Calculated properties

According to r2SCAN+rVV10, Ti on Al sites at the coincidence-matched interface of bilayer graphene with NiAl(110) (1 solute per 1.04 nm², 9:20 surface-cell coincidence, twist 30°, graphene strain 0.8% and -1.2%) (remark: not checked against measurements; an idealized interface, with no sites tried inside the graphene) has a free surface segregation energy, bulk NiAl substitutional site → NiAl fracture surface (negative when surface-bound) of -0.17 eV.